DFT results

When tetragonal NbRuRhAl (I-4m2) is calculated with HSE06, the E_form is -0.87 eV per atom. When beta-yttrium pyrosilicate is calculated with r2SCAN, the E_form is -3.51 eV per atom. We ran r2SCAN-L on orthorhombic La4Pt4Bi3Sb (Imm2) (remark: doubtful: it includes the strain energy of another functional's geometry) and found that its E_form is -1.06 eV per atom. When Cu6BSn2 (Fm-3m) is calculated with GAM, the E_form is 0.17 eV per atom. When rhombohedral Sc2LiCuO4 (R-3m) (superlattice, 2/2 stacking) is calculated with SevenNet-0 (machine-learned potential), the E_form is -2.64 eV per atom. We ran r2SCAN on monoclinic Cs2SnCd2Te4 (C2/m) and found that its E_form is -0.80 eV per atom. We ran LDA on trigonal YTlGeI6 (P312) and found that its E_form is -1.20 eV per atom. When W3TiC4 (Pmm2) is calculated with PBEsol, the E_form is -0.22 eV per atom.